1. P2/c Lu₂WO₆(001)/Ama2 Sr₂GeSe₄(010) junction: r²SCAN+rVV10 ideal work of separation (W_sep) 0.961 J/m^2, minimum interfacial distance 2.31 Å, interface dipole potential 0.940 eV
2. R-3c Al₂O₃(01-12)/Pca2₁ ZrO₂(110) junction: r²SCAN+rVV10 ideal work of separation (W_sep) 1.98 J/m^2, minimum interfacial distance 1.81 Å, interface dipole potential 0.845 eV
3. Fm-3m DyH2(111) on Pnma NiSi(011): r²SCAN+rVV10 ideal work of separation (W_sep) 2.27 J/m^2, minimum interfacial distance 1.69 Å, ΔΦ (DyH₂ relative to NiSi) -1.91 eV
4. I-42d CuAlSe₂(110)/R-3m RbLuSe₂(10-11) junction: r²SCAN+rVV10 ideal work of separation (W_sep) 0.291 J/m^2, minimum interfacial distance 2.43 Å, interface dipole potential 1.50 eV
5. P6₃/mmc Zr(0001)/P4₂/mnm GeO₂(110) junction: r²SCAN+rVV10 (remark: this method failed a lab check: work of separation) ideal work of separation (W_sep) 3.22 J/m^2
6. R-3m Sb₂Te₃(0001)/P4₂/nmc HfO₂(101) junction: r²SCAN+rVV10 ideal work of separation (W_sep) 0.331 J/m^2, minimum interfacial distance 3.21 Å, interface dipole potential -0.200 eV
7. P4/mmm MnIr(110)/Cmcm ScGe₂(010) junction: r²SCAN+rVV10 ideal work of separation (W_sep) 4.89 J/m^2, minimum interfacial distance 2.59 Å, ΔΦ (MnIr relative to ScGe₂) -0.309 eV
8. R-3m YOF(0001) on Pnma Ca3SiO(110): r²SCAN+rVV10 ideal work of separation (W_sep) 0.625 J/m^2, minimum interfacial distance 2.27 Å, interface dipole potential -0.826 eV
9. P-31c Ti₆O(10-11)/Fm-3m Cu(100) junction, coincidence cell 2: r²SCAN+rVV10 ideal work of separation (W_sep) 3.61 J/m^2, minimum interfacial distance 2.36 Å, ΔΦ (Ti₆O relative to Cu) -1.10 eV
10. R-3m MgB₉N(0001)/P6₃/mmc MoS₂(0001) junction: r²SCAN+rVV10 ideal work of separation (W_sep) 0.746 J/m^2, minimum interfacial distance 1.98 Å, interface dipole potential -0.254 eV
11. Pm-3n Nb₃Au(110)/Im-3m W(110) junction: r²SCAN+rVV10 ideal work of separation (W_sep) 5.06 J/m^2, minimum interfacial distance 2.54 Å, ΔΦ (Nb₃Au relative to W) -0.836 eV
12. P6222 NbSi2(0001) on P63/mmc Ru(0001): r²SCAN+rVV10 ideal work of separation (W_sep) 5.50 J/m^2, minimum interfacial distance 2.36 Å, ΔΦ (NbSi₂ relative to Ru) -1.18 eV
13. P63/mmc Zr(0001) on Im-3m Mo(110): r²SCAN+rVV10 ideal work of separation (W_sep) 4.55 J/m^2, minimum interfacial distance 2.64 Å, ΔΦ (Zr relative to Mo) -0.240 eV
14. P2₁/c Co₂Al₉(011)/Fm-3m Au(110) junction, coincidence cell 4: r²SCAN+rVV10 ideal work of separation (W_sep) 3.10 J/m^2, minimum interfacial distance 2.42 Å, ΔΦ (Co₂Al₉ relative to Au) -0.905 eV
15. Pm-3m TmIn₃(111)/R3m InSe(0001) junction: r²SCAN+rVV10 (remark: this method failed a lab check: work of separation) ideal work of separation (W_sep) 0.387 J/m^2
16. Fd-3m LiGa(110) on R3m GeTe(11-20): r²SCAN+rVV10 (remark: this method failed a lab check: work of separation) ideal work of separation (W_sep) 1.04 J/m^2
17. P4/mmm FePd(001) on P213 PtAl(110): r²SCAN+rVV10 ideal work of separation (W_sep) 3.95 J/m^2, minimum interfacial distance 2.43 Å, ΔΦ (FePd relative to PtAl) -0.367 eV
18. Pnma MoO₃(100)/F-43m ZnS(110) junction: r²SCAN+rVV10 ideal work of separation (W_sep) 0.301 J/m^2, minimum interfacial distance 2.20 Å, interface dipole potential 0.363 eV
19. P6₃/mmc RhTe(10-10)/Fm-3m Au(110) junction: r²SCAN+rVV10 ideal work of separation (W_sep) 1.51 J/m^2, minimum interfacial distance 2.81 Å, ΔΦ (RhTe relative to Au) -0.241 eV
20. P2/c InNbO4(110) on Fm-3m PbSe(110): r²SCAN+rVV10 ideal work of separation (W_sep) 0.655 J/m^2, minimum interfacial distance 2.32 Å, interface dipole potential 0.104 eV
21. Fm-3m Ag(100)/I4/mmm Cs₂HgO₂(110) junction, coincidence cell 3: r²SCAN+rVV10 (remark: this method failed a lab check: work of separation) ideal work of separation (W_sep) 0.537 J/m^2
22. Fm-3m Rb2Se(110) on P-4m2 AlInP2(112) [zincblende (110)]: r²SCAN+rVV10 ideal work of separation (W_sep) 0.714 J/m^2, minimum interfacial distance 2.42 Å, interface dipole potential -2.73 eV
23. Cmcm InVO₄(010)/R-3m KPrO₂(0001) junction: r²SCAN+rVV10 ideal work of separation (W_sep) 0.442 J/m^2, minimum interfacial distance 2.71 Å, interface dipole potential 3.75 eV
24. P2₁/c Ba₃P₁₄(010)/Fm-3m NaF(100) junction: r²SCAN+rVV10 ideal work of separation (W_sep) 0.232 J/m^2, minimum interfacial distance 2.59 Å, interface dipole potential 1.43 eV